RPBE gives rhodium-vacancy-assisted migration of rhodium-site chromium in face-centered cubic rhodium (path: the lowest for long-range travel) (remark: the same calculation in PBEsol missed its lab check) a migration volume (positive if pressure raises the barrier) of 2.1 Å³, a slope of the migration barrier with tensile biaxial strain in the (111) plane (minimum over orientations) of -68 meV/%, a slope of the migration barrier with tensile biaxial strain in the (111) plane (maximum over orientations) of -20 meV/%, a slope of the migration barrier with tensile strain under uniaxial stress along [100] (minimum over orientations) of -84 meV/% and a slope of the migration barrier with tensile strain under uniaxial stress along [100] (maximum over orientations) of 23 meV/%.
vdW-DF2 gives benzaldehyde adsorbed on bare Ru(0001) (coverage 0.99 per nm², intact) (remark: the same calculation in r2SCAN+rVV10 missed its lab check) an adsorption energy (negative if bound) of -1.29 eV.
r2SCAN+rVV10 gives an adatom of Ru on free-standing monolayer 2H-MoS2 a most stable charge with Fermi level in mid gap of 0.00 e.
r2SCAN+rVV10 predicts that pentakis(dimethylamido)tantalum adsorbed on amorphous HfO₂ with 6.7×10¹⁴ OH/cm² (1.19 nm² cell) (remark: a lower, reacted state exists; one patch of a glass that a learned potential made) has a change in the cell's dipole moment on adsorption (positive if its positive end points outward) of -0.05 e Å, a zero-point correction to the adsorption energy of 0.05 eV and a harmonic entropy of adsorption (250 °C, 1 bar) of -236 J/(mol K).
DFT-LDA gives P42/nmc tetragonal Hf₀.₅Zr₀.₅O₂ containing 9.38% aluminum and 9.38% phosphorus on the metal sites (stress-free, one quasi-random Hf13Zr13Al3P3O64 cell) (remark: the same calculation in r2SCAN+rVV10 missed its lab check; the tetragonal cell is distorted, and is tetragonal only on average) a mean static permittivity (at fixed strain) of 24.7, a lowest principal static permittivity (at fixed strain) of 19.2, a middle principal static permittivity (at fixed strain) of 25.4 and a highest principal static permittivity (at fixed strain) of 29.6.
DFT (PBEsol) predicts that polar Pca2₁ orthorhombic ZrO₂ ((001) film at +3% biaxial strain, uniform polarization reversal with the polar and spacer layers swapping roles) (remark: the same calculation in r2SCAN+rVV10 missed its lab check; real films switch at far lower fields) has an intrinsic coercive field from the path's steepest slope (forward) of 34.2 MV/cm and an intrinsic coercive field from the path's steepest slope (backward) of 31.1 MV/cm.
LC-ωPBE-D3(BJ)/SMD//B3LYP-D4 predicts that H₃PO₄ attack on an In(OH)₂(H₂O)-NHIn(OH)₂(H₂O) cluster representing InN with In–N bond rupture in aqueous medium (3 further explicit waters, etchant at 1 mol/L, a path on which the metal first binds the new group) (remark: this method missed its lab check; the change with temperature is unreliable; the metal has fewer neighbors than in many solids, so may react far more easily than its film; the metal may hold too few waters; ωB97M-V's barriers on metals are below measured ones; forms with a further bridge, which can be much lower, were left out) has a log10 of the Eyring rate per bond in s⁻¹ (80 °C, 1 mol/L of etchant) of 0.6 and a log10 of the Eyring rate per bond in s⁻¹ (160 °C, 1 mol/L of etchant) of 2.8.
ωB97X-D3(BJ) gives gaseous Sn(NEtMe)2⁺ (doublet, cation of: bis(ethylmethylamido)tin) a zero-point energy of 5.997 eV.
binary-encounter-Bethe (BEB) theory on Hartree-Fock orbitals with an ωB97M-V threshold gives gaseous HfClBr (name: bromochlorohafnium) (remark: not checked against measurements; Hartree-Fock's electronic state may differ from DFT's; spin-contaminated) a total electron-impact ionization cross section at 10 eV of 0.461 Å², a total electron-impact ionization cross section at 12 eV of 1.03 Å², a total electron-impact ionization cross section at 15 eV of 3.02 Å², a total electron-impact ionization cross section at 20 eV of 6.13 Å², a total electron-impact ionization cross section at 30 eV of 9.53 Å² and a total electron-impact ionization cross section at 50 eV of 11.7 Å².
DFT (r2SCAN) predicts that interstitial oxygen in amorphous indium zinc oxide (In:Zn = 2:1) (at a site where it rests at charge 0 as a peroxide ion, with O bonded to In at 2.20 Å, In at 2.26 Å, and O bonded to In at 2.18 Å, In at 2.26 Å, In at 2.31 Å, Fermi level at the conduction band minimum, against ½O2) (remark: a learned potential made the glass; not checked against measurements, and a related check on crystals missed; one site in one model) has a formation energy (charge 0) of 0.71 eV and a formation energy (charge -2) of 0.14 eV.
rev-vdW-DF2//r2SCAN+rVV10 predicts that the ligand transfer F* + Sn(acac)2 → acac* + SnF(acac), which hands acac to a top Al atom (originally bonded to 4 F and 2 O) on AlOF in the amorphous phase (1.39 nm² cell) (remark: r2SCAN+rVV10 missed its lab check on barriers; a lower path may exist; one site of one small amorphous model; the product has a lower form; the saddle covers only part of the step; the saddle may be that of another motion; the starting site has a lower form) has an overall barrier (largest rise from any state to a later one, desorption included) of 2.80 eV.
HISS predicts that the H-decorated N vacancy close to the interface of Si₃N₄ on Si(001) (0.1 Å into the Si from interface 1) (remark: one site in one model; includes a wider rearrangement of the stack; the same calculation in HSE06 missed its lab check) has a transition level above valence band of Si (+2/+1) of 0.05 eV and a transition level above valence band of Si (+1/0) of 0.11 eV.
hybrid DFT (HSE06) predicts that an oxygen monovacancy (V_O) in zircon-type ZrSiO₄ (in its lowest form at each charge) (remark: not checked against measurements) has a transition level above the valence band top at a hydrostatic volume change of -1.5% (+2/0) of 3.312 eV, a transition level above the valence band top at a hydrostatic volume change of +1.5% (+2/0) of 3.429 eV, a transition level above the valence band top at -2% biaxial strain in the (001) plane (+2/0) of 3.281 eV, a transition level above the valence band top at +2% biaxial strain in the (001) plane (+2/0) of 3.435 eV, a transition level above the valence band top at -1% strain under uniaxial stress along [100] in the most favourable orientation (+2/0) of 3.390 eV and a transition level above the valence band top at +1% strain under uniaxial stress along [100] in the most favourable orientation (+2/0) of 3.434 eV.
DFT (r2SCAN) gives co-substituted antipolar Pbca-Hf₀.₅Zr₀.₅O₂ with Nb at a cation fraction of 12.5% and N at an anion fraction of 6.25% (stress-free, one quasi-random Hf14Zr14Nb4O60N4 cell) (remark: not checked against measurements) a shortest edge of the pseudocubic cell of 5.006 Å, a middle edge of the pseudocubic cell of 5.073 Å and a longest edge of the pseudocubic cell of 5.236 Å.
r2SCAN+rVV10 gives α-PbO₂-structured TiO₂ with 1 Ti replaced by In and 1 O replaced by Cl in a cell of 8 formula units (lowest arrangement found, stress-free, space group P1) (remark: not checked against measurements; the α-PbO2-type cell's phonons weren't tested) a mean bond length of In of 2.163 Å, an effective coordination number of In of 5.7, a mean bond length of Ti of 1.918 Å and an effective coordination number of Ti of 4.8.
LAK on r2SCAN geometries gives an O vacancy (charge +1; the missing O was bonded to 3 Ga; nearest metals Ga at 1.7 Å, Ga at 2.0 Å, Ga at 2.8 Å, Ga at 3.1 Å and Ga at 3.4 Å) in non-crystalline Ga₂O₃ (remark: not checked against measurements; a learned potential made the glass; it may ionize in a larger cell; this form is never the stable one in HSE06) a standard deviation of the whole ESR pattern from In, Ga and H hyperfine splittings of 82.8 mT, a standard deviation of the whole ESR pattern from In, Ga and H hyperfine splittings (without the nucleus that adds most) of 48.9 mT and a participation ratio of the spin (as a share of a cell of about 180 atoms) of 0.052.
DFT (r2SCAN) gives O vacancy in the vicinity of the a-InGa₃Zn₂O₈/a-Al₂O₃ interface (0.7 Å into the amorphous Al2O3 from interface 1, total charge +2, reaction: H in the O vacancy + H on a nearby anion → the vacancy + H2) (remark: one path at one site in one model; not checked against measurements) a forward barrier of 0.77 eV, a reverse barrier of 0.49 eV and a reaction energy (final less initial state) of 0.28 eV.
r2SCAN-D4//ωB97X-D3(BJ) gives the gas-phase electron-impact dissociative ionization CFCl₂I + e⁻ → I⁺ + CFCl₂ + 2e⁻ a thermochemical threshold energy at 0 K of 12.08 eV.
HISS gives a-InGaZnO (In:Ga:Zn = 2:3:1) with one O atom replaced by F (remark: a learned potential made the glass; not checked against measurements; some of its traps are shallow in r2SCAN, and may ionise in a larger cell) a standard deviation over sites of the transition level (+1/-1) of 0.44 eV.
PBEsol ΔSCF on r2SCAN+rVV10 geometries gives an N atom (in C12H31MoN4; bonded to 2 C and Mo; N-C 1.45 Å, N-Mo 1.97 Å) of the adsorbed product of the step O-H* + Mo(NtBu)2(NMe2)2 → O-Mo(NtBu)(NHtBu)(NMe2)2* on (101) surface of α-cristobalite SiO₂ with a single-silanol density of 4.9 nm⁻² (coverage 0.61 per nm²) (remark: its lab check passed, but had no case like this; the product may have lower forms) a core-level N 1s binding energy (from the vacuum level of the adsorbate-free surface, calibrated to one measured line) of 403.52 eV.
rev-vdW-DF2 with HSE06 band edges gives carbon replacing tin (C_Sn) in tetragonal tin monoxide (with the pure elements as reservoirs) (remark: an unsure finite-size correction; not checked against measurements) a formation energy with Fermi level in mid gap of 3.99 eV and a most stable charge with Fermi level in mid gap of 0.00 e.
PBE0-D3(BJ)//ωB97X-D3(BJ) gives gaseous NbCl2⁻ (triplet, anion of: niobium dichloride) (remark: the singlet is spin-contaminated, so the true gap is probably about twice this; a ground state's spin is unsure) an electronic energy of the singlet relative to the triplet of 0.21 eV.
rev-vdW-DF2 predicts that the band of the scissor of BH2 bonded to two Ge (one mode per cell) at the reacting site after the step B2H6(g) → BH3* + BH3(g) (at the two atoms of one dimer (bare Ge and bare Ge)) on otherwise H-covered Si(001)-2×1, with its top layer of Ge (2.4 nm² cell) (remark: not checked against measurements; the product may have lower forms) has an infrared intensity (per cell, field normal to the surface) of 24 km/mol.
ωB97M-V//r2SCAN+rVV10 gives W(NtBu)2(NMe2)2 adsorbed on fluorinated α-Al2O3(0001), with 15.3 bridging F per nm² (coverage 0.73 per nm², intact) (remark: not checked against measurements) an adsorption energy (negative if bound) of -0.79 eV.